When the (110) face of B2 CoFe (No. 221) (7.9 Å film) is calculated with LDA (remark: doubtful: it includes the strain energy of another functional's geometry), the surface energy is 3.12 J/m².
We ran PBE on the (110) face of RuNi (No. 123) (5.5 Å film) and found that its surface energy is 2.52 J/m².
When the (101) face of tetrataenite (NiFe) (12.3 Å film) is calculated with SevenNet-0 (machine-learned potential), the surface energy is 1.80 J/m².
When the (110) surface of orthorhombic tridymite (SiO2) (C2221) (13.1 Å film) is calculated with PBE (remark: doubtful: it includes the strain energy of another functional's geometry), the surface energy is 1.64 J/m². Experiment gives SiO2 (amorphous) a mean surface energy of 0.27 J/m² (surface enthalpy).